With transition-state theory on rev-vdW-DF2//r²SCAN+rVV10, we obtain for (cyclopentadienyl)tris(dimethylamido)hafnium adsorbed on a full inhibitor layer of 1,2,4-triazole (bound by triazole → C2H3N3*; 2.7 per nm²), less one molecule per cell, on bare tungsten(110) (slab cell with a surface area of 1.48 nm²) (remark: not checked against measurements; with estimated vibrations) an Arrhenius activation energy Ea,des for desorption of the intact molecule, T = 250 °C of 2.21 eV, a log10(k_des/s⁻¹) for molecular desorption at 150 °C of -2.3, a log10(k_des/s⁻¹) for molecular desorption at 250 °C of 2.7 and a log10(k_des/s⁻¹) for molecular desorption at 350 °C of 6.1.